1. CsCr(CO3)2 (R-3): r2SCAN+U average electron effective mass 3.90 mₑ
2. SrPbZn2F8 (I-4, no. 82): r2SCAN average electron effective mass 1.10 mₑ
3. CsRb2YBr6 (P21/c, no. 14): r2SCAN+rVV10 average electron effective mass 3.50 mₑ
4. Sn2GeF8 (C2/m, no. 12): r2SCAN+rVV10 average electron effective mass 0.83 mₑ